formula  space group  theory  result
NpO4Rh  I41md  r2SCAN+U  hull distance 117 meV/atom; mass per unit volume 8.74 g/cc
InMgNbRu  F-43m  r2SCAN  hull distance 70 meV/atom; cohesive energy 4.39 eV atom⁻¹; mass per unit volume 8.21 g/cc